* triclinic CdAg2SiTe3Se in P1: r²SCAN magnetization M 0.00 μB/atom
* tetragonal Ni2N (dinickel nitride) in P4/mmm: r²SCAN magnetization M 0.00 μB/atom
* cubic Pb2ScTaO6 in Fm-3m: r²SCAN magnetization M 0.00 μB/atom
* monoclinic Zn3O(SO4)2 (zinc oxysulphate) in C2/c: r2SCAN+rVV10 magnetization M 0.00 μB/atom